* cubic Au₇Sn (Fm-3m): MACE-MPA-0 (machine-learned potential) VRH shear modulus G 10.13 GPa, Young's modulus E in the Hill approximation 29.54 GPa, elastic stiffness constant C11 126.7 GPa, elastic stiffness constant C12 112.9 GPa, elastic stiffness constant C44 13.11 GPa, isotropic Poisson ratio (VRH) 0.458